Simulation summary

| crystal | space group | system | theory | result |
|---|---|---|---|---|
| In5GaSb6 | Pm | +1.2% uniaxial strain along [010] | PET-OMAD-S (machine-learned potential) | strain energy 0.810 meV atom⁻¹; uniaxial stress (+ tensile, − compressive) 0.642 GPa |
| monoclinic Sn2HfGeSi2N8 | Cm | +1.6% uniaxial strain parallel to [001] | DFT (PBEsol) | strain energy 2.800 meV atom⁻¹; uniaxial stress (+ tensile, − compressive) 5.049 GPa |
| cubic LaAlO3 | Pm-3m | -1.6% uniaxial strain along [111] | PET-OMat-S (machine-learned potential) | strain energy 3.207 meV atom⁻¹; uniaxial stress (+ tensile, − compressive) -5.879 GPa |
| delafossite AgInO2 | R-3m | +1% (0001) biaxial strain | DFT (PBEsol) | strain energy 1.605 meV atom⁻¹; average in-plane stress (σxx + σyy)/2 (tensile > 0) 1.879 GPa |
| rhombohedral ordered Cs0.5K0.5Cl | R-3m | +0.5% (0001) biaxial strain | DFT (PBE) | strain energy 0.013 meV atom⁻¹; average in-plane stress (σxx + σyy)/2 (tensile > 0) 0.099 GPa |
| rhombohedral ordered Si0.5Ge0.5 | R3m | +1.6% (0001) biaxial strain | DFT (PBEsol) | strain energy 6.347 meV atom⁻¹; average in-plane stress (σxx + σyy)/2 (tensile > 0) 2.901 GPa |
| monoclinic IrCoNi2Si4 | Pm | (001) biaxial strain, ε∥ = +3%, ε⊥ = 0 | MACE-MPA-0 (machine-learned potential) | strain energy 25.80 meV atom⁻¹; average in-plane stress (σxx + σyy)/2 (tensile > 0) 10.02 GPa |
| ZnSiN2 | R3m | +2.4% biaxial strain in the (0001) plane | PET-OMat-S+D3(BJ) (machine-learned potential) | strain energy 13.62 meV atom⁻¹; average in-plane stress (σxx + σyy)/2 (tensile > 0) 8.424 GPa |
| tetragonal ordered Cd0.5Hg0.5Te | P-4m2 | +1% (100) biaxial strain | DFT (PBEsol) | strain energy 1.161 meV atom⁻¹; average in-plane stress (σxx + σyy)/2 (tensile > 0) 0.628 GPa |
| rhombohedral TaNbCN | R3m | (11-20) biaxial strain, ε∥ = +3%, ε⊥ = 0 | PET-OMat-S (machine-learned potential) | strain energy 38.84 meV atom⁻¹; average in-plane stress (σxx + σyy)/2 (tensile > 0) 16.98 GPa |
| TiGeO4 | Pmmm | +2% uniaxial strain along [100], other dimensions held | rigid-ion Morse (force field) | strain energy 5.980 meV atom⁻¹; uniaxial stress (+ tensile, − compressive) 9.406 GPa |
| rhombohedral LiSbS2 | R-3m | under uniaxial strain of +2% in the [11-20] direction, other dimensions fixed | DFT (PBEsol) | strain energy 2.273 meV atom⁻¹; uniaxial stress (+ tensile, − compressive) 2.022 GPa |